Calculated properties

Q: What does GGA-PBEsol give for AlIn₂TiO₆ in R3 (+2% equibiaxial strain in (0001), other strain components zero)?
A: The net spin moment is 0.07 μ_B/atom.

Task: estimate the GGA-PBEsol result for AlFe₂LaO₆ in P4/mmm.
Answer: net spin moment 0.52 μ_B/atom

Task: estimate the rev-vdW-DF2 result for Al₆CoRu₄Fe in Amm2 (remark: not the ground state).
Answer: net spin moment 0.17 μ_B/atom

Q: What does GGA-PBEsol give for Pd₉FeTi₂ in P4/mmm?
A: The net spin moment is 0.37 μ_B/atom.

Q: What does PBE+U give for Rb4CdCo3F12 in P1?
A: The net spin moment is 0.45 μ_B/atom.

Task: estimate the GGA-PBEsol result for Pd₄CrTi in C2/m (remark: not the ground state).
Answer: net spin moment 0.40 μ_B/atom

Q: What does HSE give for FeLuSr₂O₆ in Fm3̄m (-2% (001) biaxial strain) (remark: not the ground state)?
A: The net spin moment is 0.30 μ_B/atom.

Q: What does GGA-PBEsol give for Sr2CaRuO6 in I4/m (-1.6% biaxial strain in the (001) plane)?
A: The net spin moment is 0.20 μ_B/atom.

Task: estimate the SOGGA11 result for C14H22CuN4 in P-1.
Answer: net spin moment 0.02 μ_B/atom

Task: estimate the PBEsol+SOC result for Pt₅Ni₄Ti in P4/mmm (remark: doubtful).
Answer: net spin moment 0.25 μ_B/atom

Q: What does PBEsol+SOC give for PbMnSr in P4/nmm (remark: not the ground state)?
A: The net spin moment is 1.38 μ_B/atom.

Q: What does HSE give for NpCu4Al8 in I4/mmm?
A: The net spin moment is 0.33 μ_B/atom.

Q: What does GGA-PBEsol give for FeVTa₆ in Cmmm?
A: The net spin moment is 0.01 μ_B/atom.

Q: What does GGA-PBEsol give for Al₄Pt₂Cr in R3̄m?
A: The net spin moment is 0.00 μ_B/atom.

Q: What does MGGAC give for WCoF₆ in R3̄?
A: The net spin moment is 0.12 μ_B/atom.

Q: What does LDA+U give for NpCs₂Br₆ in Fm3̄m?
A: The net spin moment is 0.33 μ_B/atom.

Q: What does GGA-PBEsol give for Fe7Ni2 in P-31m (remark: doubtful: the cell isn't fully relaxed)?
A: The net spin moment is 0.54 μ_B/atom.

Task: estimate the GGA-PBEsol result for Sn₃Eu₄S₂Te₅ in Cm.
Answer: net spin moment 2.00 μ_B/atom

Q: What does DFT-LDA give for FeCo₂Si in Fm3̄m?
A: The net spin moment is 1.21 μ_B/atom.
When FeCo2Si (Fm-3m) is measured, the saturation moment per atom is 1.5 μB (L2_1, 5 K, bulk, prepared at 1000 C).

Q: What does r²SCAN give for MoTiY₂CSi₂ in Cm (Cm site ordering, fraction of unlike pairs = 33%)?
A: The net spin moment is 0.12 μ_B/atom.

Task: estimate the DFT-LDA result for rock-salt nickel monoxide (remark: doubtful).
Answer: net spin moment 0.13 μ_B/atom

Q: What does GGA-PBEsol give for Pt₄FeNi₃ in P4/mmm?
A: The net spin moment is 0.77 μ_B/atom.

Q: What does WC give for PuCaO₄ in R3̄m?
A: The net spin moment is 0.33 μ_B/atom.

Q: What does vdW-DF2 give for VCu7 in Fm-3m?
A: The net spin moment is 0.37 μ_B/atom.

Q: What does TASK give for Mn₄Mg₂Se₄TeS in Cm?
A: The net spin moment is 1.67 μ_B/atom.

Task: estimate the DFT-LDA result for Cu₃Ag₄Co in P3m1 (+1.5% equibiaxial strain in (101̄0), other strain components zero).
Answer: net spin moment 0.22 μ_B/atom

Q: What does GGA-PBEsol give for Au2Co2TeO6 in C2/m (+4.5% biaxial strain in the (010) plane, other dimensions held)?
A: The net spin moment is 0.54 μ_B/atom.

Task: estimate the HSE result for PtCo₂PdGe₂ in Amm2 (pressure: 4.5 GPa).
Answer: net spin moment 0.00 μ_B/atom

Q: What does GGA-PBEsol give for Al₃Ag₃Co₂ in P4/mmm (pressure: 2.5 GPa)?
A: The net spin moment is 0.10 μ_B/atom.

Task: estimate the r2SCAN+D3(BJ) result for EuOBr in P4/nmm (+2.4% uniaxial strain along [001]).
Answer: net spin moment 2.00 μ_B/atom

Q: What does GGA-PBEsol give for Fe₂UGe₂ in I4/mmm (+1% [001] uniaxial strain) (remark: doubtful)?
A: The net spin moment is 0.17 μ_B/atom.

Task: estimate the HSE12s result for Ag₃Ni₅ in Cmmm (remark: doubtful: it relaxed to a cell whose proportions differ from the given one's by over 8%).
Answer: net spin moment 0.65 μ_B/atom